First-principles data

HSE06 run on Hf₀.₅Zr₀.₅O₂:Si,Ce (3.12 and 3.12 cat%, respectively) in the monoclinic P21/c phase, stress-free, one quasi-random Hf15Zr15SiCeO64 cell (remark: not checked against measurements) finished: calculated energy gap (counting any defect levels) = 4.2 eV
r²SCAN run on α-Ga₂O₃ (R3̄c, no. 167), point defect As_O finished: arsenic Bader net charge at a total defect charge of +7 = 2.86 e
RPBE//rev-vdW-DF2 run on reaction Ni(iPr-amd)2* → Ni(CH3CH(CH3)NC(CH2)NCH(CH3)CH3)(iPr-amd)* + H* on Ni/Si-terminated NiSi(111) precovered with 3.9 CH3 per nm², 1.54 nm² cell, iPr-amd: N,N'-diisopropylacetamidinate (remark: the surface itself rearranges; the layer rearranges into a higher form than its reference, and a lower one may exist; the clean surface was searched harder than the layer; it binds differently on the clean surface) finished: coverage-induced shift of the transition-state energy from its clean-surface value, both relative to the gas phase = 3.78 eV
r2SCAN+rVV10 run on F adsorbed on clean HfN(100), coverage 29.4 nm⁻², 0.81 nm² cell (remark: a rebuilt layer, which a real surface needn't reach; from a provisional projection; the slab may be too thin) finished: initial mean ICOHP of the Hf–N back bonds that survive modification, for surface Hf that ends up lifted and bonded to 4 added F = -4.00 eV, average ICOHP(Hf–N) after modification over the back bonds that remain intact for a lifted surface Hf bound to 4 added F = -4.20 eV
HSE06 run on GaAs, Si_As–Zn_Ga center, charge -1, spin 1/2, about C3v symmetry, nucleus: As with 1 Zn at 2.43 Å and 3 Ga at 2.43 to 2.44 Å, 4.02 Å from the atom with the most spin, mean of 3 alike (remark: the isotropic part lacks core polarization; in a test radical the isotropic part was over 25% off the all-electron value) finished: principal HFCC A(⁷⁵As), smallest in magnitude = 11.2 MHz, ⁷⁵As A-tensor principal value (second largest in magnitude) = 13.0 MHz, principal HFCC A(⁷⁵As), greatest in magnitude = 51.8 MHz
r2SCAN+rVV10 run on amorphous SiO2 with 1.4 free OH per nm², reaction Si(OiPr)2* + iPrOH(g) → Si(OiPr)3* + H* (on O) at a top Si atom (originally bonded to 4 O), 1.45 nm² cell (remark: not checked against measurements; a state may be metastable; another Si also takes a fifth neighbour, which the equation doesn't show; one patch of a glass that a learned potential made; the site is in a strained three-membered ring; the surface is metastable, as it has a lower form) finished: reaction energy of the ligand's uptake = -0.72 eV
PBEsol ΔSCF on r2SCAN+rVV10 geometries run on hydroxyl-covered m-ZrO₂(1̄11) with terminal OH at 2.3/nm², bridging OH at 2.3/nm² and H₂O at 2.3/nm², surface O atom (bonded to H and Zr, and to Zn of the adsorbate; 0.3 Å below the adsorbate-free surface's top heavy atom) beside the adsorbed product of the step O-H* + ZnEt2 → O-ZnEt* + C2H6, coverage 0.75 per nm² (remark: its lab check passed, but had no case like this; the product may have lower forms) finished: binding energy E_b of the oxygen 1s level with respect to the vacuum level of the surface without adsorbates (calibrated to one measured line) = 536.23 eV, binding energy offset of the oxygen 1s photoemission peak from the substrate's own peak = 1.57 eV
harmonic transition-state theory on RPBE//rev-vdW-DF2 run on H–I bond cleavage in HI* on Al-terminated D0₂₃-ZrAl₃(110) finished: log₁₀ of the forward rate constant k_f (s⁻¹) at 200 °C = 12.2, log₁₀ of the forward rate constant k_f (s⁻¹) at 300 °C = 12.2, log₁₀ of the forward rate constant k_f (s⁻¹) at 400 °C = 12.2, log10 of the reverse rate constant in s⁻¹ at 300 °C, per site at unit coverages = -2.8, log10 of the reaction probability per gas-surface collision at 300 °C = -2.3
PBEsol ΔSCF on r2SCAN+rVV10 geometries run on Ir(111) slab with a p(2×2) array of O adatoms in threefold fcc positions (¼ monolayer), Cl atom (bonded to Nb; Cl-Nb 2.34 Å) of intact adsorbed NbCl5, coverage 0.98 per nm² (remark: its lab check passed, but had no case like this; partly dissociated, with a bond stretched by over 18%; at best metastable, as a reacted form is lower; a bond of the surface opens) finished: Cl 2p3/2 core-level binding energy relative to E_F (calibrated against one experimental peak) = 197.41 eV
harmonic transition-state theory on optB88-vdW//rev-vdW-DF2 run on decomposition of adsorbed cyclo[C(CH₃)(SiH)CHCHCHCH] into the adsorbates cyclo[C(CH₃)(Si)CHCHCHCH] and H on ScSi(010) terminated by Sc and Si (unit cell with c < a < b) (remark: the same calculation in rev-vdW-DF2 missed its lab check on barriers) finished: log₁₀ of the forward rate constant k_f (s⁻¹) at 200 °C = 9.1, log₁₀ of the forward rate constant k_f (s⁻¹) at 300 °C = 9.9, log₁₀ of the forward rate constant k_f (s⁻¹) at 400 °C = 10.4, log10 of the reverse rate constant in s⁻¹ at 300 °C, per site at unit coverages = 8.1
HSE06 run on tetragonal GeO₂, point defect Co_Ge, charge -2, spin 3/2, about D2h symmetry, nucleus: O with 3 Ge at 1.86 to 1.90 Å, 4.38 Å from the atom with the most spin, mean of 2 alike finished: isotropic hyperfine interaction with the oxygen-17 nucleus = -2.81 MHz, anisotropic ¹⁷O hyperfine coupling constant b (A∥ = a + 2b) = -0.24 MHz, ¹⁷O quadrupole coupling constant = 7.55 MHz, electric field gradient asymmetry parameter = 0.10, atomic spin population (Voronoi partitioning) = 0.003 electrons, l = 0 projected spin population in the atom's PAW sphere = 0.001 electrons
RPBE ΔSCF on r2SCAN+rVV10 geometries run on W(110) surface with a 1/2 ML (2×1) oxygen overlayer in threefold sites, Mo atom (in F5Mo; bonded to 5 F, and to O of the surface) of reacted MoF6 (split into F5Mo (on O and W) and F (on W)), coverage 0.88 per nm² (remark: its lab check passed, but had no case like this; its calibration, in a metal, may not carry over; other products may be lower; less sure for a transition metal in a compound) finished: Mo 3d5/2 core-level binding energy relative to E_F (calibrated against one experimental peak) = 230.31 eV